Computed values

Compound & Symmetry & System & Functional & Remark & Result \\
\hline
α-cristobalite SiO$_2$(101) slab with single (Q3) silanols at a coverage of 4.9 nm⁻² & - & Al atom (in C9H23Al2O2; bonded to 2 O and C, and to O of the surface) of the adsorbed product of the step O-SiMe3* + [AlMe2(OiPr)]2 → O-Al2Me3(OiPr)2* + SiMe4 (earlier: SiMe3(NMe2) binds at O-H and loses NMe2 as HNMe2), coverage 0.61 per nm² & r²SCAN on r²SCAN+rVV10 geometries & the product may have lower forms & Bader charge of Al (ground state) 2.42 e; Bader charge of Al (with the core hole, counting its charge) 2.77 e; adsorbate's gain of Bader electrons with the core hole (which overstates the charge transfer) 0.15 \\
Nb in place of Hf at the 180° domain wall on (010) in polar orthorhombic (Pca21) HfO2 & - & with the tetragonal pattern reversed and the polar layers in register, which is locally Pbca, charge +1, defect at (0, 0, 0) of the non-polar parent's cell, one defect per 53 Å² of wall, wall moving with oxygen crossing the cation plane & r²SCAN on r²SCAN+rVV10 geometries & not checked against measurements; uncorrected for its images' field, which can attract the wall & barrier for the wall to step through the defect (easier direction) 0.847 eV; barrier for the wall to step through the defect (harder direction) 0.851 eV; highest overall climb for the wall to pass the defect (easier direction) 1.000 eV; highest overall climb for the wall to pass the defect (harder direction) 1.000 eV \\
CaF2-type cobalt disilicide & - & substitutional lithium impurity at the cobalt site & r²SCAN & not checked against measurements & isotropic principal value of the elastic dipole (positive if it expands the crystal) 4.9 eV \\
bixbyite indium(III) oxide & Ia$\bar{3}$ & substitutional sodium impurity at the indium site, C2-symmetric In site, neutral & PBEsol (partly with r²SCAN force constants) + T-matrix and Boltzmann transport & the same calculation in r2SCAN missed its lab check & threshold defect concentration (lowering the lattice thermal conductivity at 300 K by 10%) 3.8e+19 cm⁻³; threshold defect concentration (lowering the lattice thermal conductivity at 300 K by 50%) 6.4e+20 cm⁻³ \\
NH$_2$/NH$_3$-terminated AlN(0001) (3:1, one ligand on every top Al) after NH$_2$-to-F exchange at 1.0 sites/nm² & - & 1.00 nm² cell & r²SCAN+rVV10 & the polar slab has an unscreened field & mean Bader charge before the modification (surface Al bonded to 1 F of the added atoms) 2.50 e; mean Bader charge after the modification (surface Al bonded to 1 F of the added atoms) 2.53 e; mean length of the intact back bonds to N before the modification (surface Al bonded to 1 F of the added atoms) 1.900 Å; mean length of the intact back bonds to N after the modification (surface Al bonded to 1 F of the added atoms) 1.877 Å \\
glassy HfO$_2$ & - & reaction Hf-O + H2 → Hf-H + H-O of one molecule with one Hf-O bond, at one 2.17 Å bond picked as typical, with the attacked Hf bonded to 7 O, and the leaving O to 4 Hf at angles of 101°, 106° and 130° to the bond & transition-state theory on r²SCAN+rVV10 & not checked against measurements; a learned potential made the glass; rough, as the saddle's unstable mode wasn't resolved; the attacked bond doesn't fully break; no tunnelling or back reaction & log10 of the prefactor in s⁻¹ (including the zero-point term, 25 °C) 12.0; log10 of the prefactor in s⁻¹ (including the zero-point term, 400 °C) 12.2; log10 of the prefactor in s⁻¹ (including the zero-point term, 900 °C) 12.1 \\
ZrO$_2$:(Gd,Ta) in the polar Pca2₁ phase, on 3.12% and 3.12% of cation sites respectively & - & stress-free, one quasi-random Zr30GdTaO64 cell & r²SCAN & - & mean static permittivity (at fixed strain) 26.2; static permittivity along the long axis a (at fixed strain) 22.1; static permittivity along b (at fixed strain) 28.6; static permittivity along the polar axis c (at fixed strain) 28.1 \\
the reaction cyclo[CH(O)CHCH2CHCHCH]* + O* → cyclo[CCH(O)CHCHCHCH2]* + OH* on Rh(211) & - & - & rev-vdW-DF2 & - & C-H distance in the transition state (breaking bond) 1.51 Å; H-O distance in the transition state (forming bond) 1.18 Å; magnitude of the transition state's imaginary frequency (rigid slab) 1473 cm-1; net Bader charge on the adsorbate in the transition state -1.14 e; zero-point correction to the forward barrier -0.19 eV \\
CaHgPb & P6$_3$/mmc & r2SCAN structure & LAK + Boltzmann transport with a constant mean free path & not checked against measurements & transverse orbital magnetoresistance Δρ/ρ (averaged over three axes, with field times mean free path at 100 T nm) 2.8 %; transverse orbital magnetoresistance Δρ/ρ (averaged over three axes, with field times mean free path at 1000 T nm) 56 %; longitudinal orbital magnetoresistance Δρ/ρ (averaged over three axes, with field times mean free path at 100 T nm) 0.72 %; longitudinal orbital magnetoresistance Δρ/ρ (averaged over three axes, with field times mean free path at 1000 T nm) 10 % \\
A-type lanthana & - & defect pair of an oxygen monovacancy and a lanthanum monovacancy, in its lowest form at each charge & DD-r²SCAN & not checked against measurements & transition level above valence band (-1/-2) 4.79 eV; pressure coefficient of the transition level's height above the valence band (-1/-2) 0 meV/GPa; pressure coefficient of the transition level's depth below the conduction band (-1/-2) 3 meV/GPa \\
4H-SiC & P63mc & vanadium (V, which isn't a vacancy) on Si's site next to interstitial H, 4H polytype, charge 0, Cs symmetry & HSE06 at r²SCAN's lattice & - & bond length H-C (at the defect) 1.110 Å \\
the reaction Ta(NH2)Br4* → Ta(NH2)Br3* + Br* on N-terminated ε-TaN(10-11) & - & - & harmonic transition-state theory on RPBE//rev-vdW-DF2 & no saddle, as the path falls straight to the products; a reactant or product has no intact minimum & log10 of the backward rate constant in s⁻¹ (300 °C, per site at unit coverages) -2.7 \\
In-doped rocksalt Ga$_{0.75}$Sc$_{0.25}$N with 4.17% of the cation sites substituted & - & stress-free, one quasi-random Ga34Sc12In2N48 cell & r²SCAN+rVV10 & - & effective coordination number of N 5.9; mean bond length of N 2.148 Å \\
the aqueous oxidation of the Si-H bond of Si(SiH3)(SnH3)(OH)-H (a cluster model of SiGeSn) by HO2⁻ & - & 3 further explicit waters, etchant at 1 mol/L, multistep oxidation & ωB97M-V/C-PCM//B3LYP-D4 & this method missed its lab check & Gibbs energy of the reactant complex relative to the separated reactants (25 °C) -18.6 kJ/mol; Gibbs energy of the first transition state relative to the separated reactants (Si-O forms, 25 °C) 16.6 kJ/mol; Gibbs energy of the intermediate relative to the separated reactants (adduct, 25 °C) -10.9 kJ/mol; Gibbs energy of the product complex relative to the separated reactants (25 °C) -450.9 kJ/mol \\
wurtzite polymorph of Al$_{0.67}$Sc$_{0.33}$N with P substituting for 4.17 of every 100 anions & - & stress-free, one quasi-random Al32Sc16P2N46 cell, single domain & LDA & the same calculation in r2SCAN+rVV10 missed its lab check & piezoelectric constant d33 18.7 pm/V; piezoelectric constant d31 -6.8 pm/V; piezoelectric constant d15 -3.0 pm/V; piezoelectric constant d33,f of a clamped film (along c) 10.85 pm/V \\
amorphous phase of In-Ga-Zn-O with 2:1:2 cation stoichiometry & - & In atom (with a share of the trapped electrons; neighbours O at 2.17, 2.24, 2.24 and 2.30 Å; nearest metal Zn at 2.71 Å; 3.9 Å from the defect) at interstitial H (charge -1; as a hydroxyl; nearest metals In at 2.6 Å, Zn at 2.7 Å, In at 2.7 Å, In at 2.7 Å and In at 2.8 Å) & r²SCAN ΔSCF & not checked against measurements; a learned potential made the glass; it may ionize in a larger cell; metals trap two of the electrons, and in HSE06 such forms are almost never as stable as charge +1; includes a lasting rearrangement of the glass; without the cell's charged background, about 0.2 eV higher per unit of positive charge & core-level In 3d binding-energy shift (relative to its element's mean in the defect-free film) -0.85 eV \\